[OFR2] GaIn2La6Ge (No. 22) (remark: doubtful: it includes the strain energy of another functional's geometry): formation energy referenced to the Fmmm phases of La3InGa and La3InGe = -3.068 meV per atom